We ran HSEsol on the (11-20) facet of ordered Cd0.25Hg0.5Zn0.25S (No. 156) (6.1 Å film) and found that its ionisation energy is 6.48 eV.
We ran SCAN on the (001) facet of ordered Mg0.5Zn0.5O (No. 141) (10.6 Å film) and found that its ionisation energy is 4.64 eV.
We ran HSE06 on In substituting for Mg in MgLa2Ir3Ge4 (P-4m2) (1 in 4) and found that its DOS within ~0.4 eV of E_F is 0.438 states/eV per atom.
When a neutral vacancy on the Cd sublattice (V_Cd) in Cd3Sn3WO12 (No. 146) (38-atom cell, from the pure elements) is calculated with vdW-DF2 (remark: doubtful: it includes the strain energy of another functional's geometry), the E_f is 5.35 eV.
When the (110) facet of TaMn2Si (No. 225) (8.2 Å film) is calculated with PBEsol, the magnetic moment is 0.46 μB per atom.
We ran PBEsol on the (100) surface of CaAuAl (P4/nmm) (19.3 Å film) and found that its DOS within ~0.2 eV of E_F is 0.518 states/eV per atom.
When P on the Si site (P_Si) (site 5 of 7) in Si7C (No. 6) (3.57% P) is calculated with GFN1-xTB (tight binding), the DOS within ~0.4 eV of E_F is 0.229 states/eV per atom.
We ran HLE17 on the (010) facet of InAl2Sb3 (No. 9) (20.0 Å film) and found that its electron affinity χ is 4.56 eV.
We ran PET-OMAD-S (machine-learned potential) on Pb2CdSnTe4 (No. 99) and found that its ΔE_f is -0.31 eV atom⁻¹.
When the (010) surface of SrCuMnTe3 (P21/m) (8.3 Å film) is calculated with HISS, the calculated E_gap is 0.00 eV.
We ran mBEEF on Ca2CdSbBr3 (P4/mmm) and found that its DOS within ~0.4 eV of E_F is 0.198 states/eV per atom.
We ran PET-OMat-S+D3(BJ) (machine-learned potential) on neutral antisite Ga on the In sublattice (Ga_In) in ordered In0.2Ga0.2Al0.6N (No. 44) (50-atom cell, from the pure elements) and found that its E_f is -1.29 eV.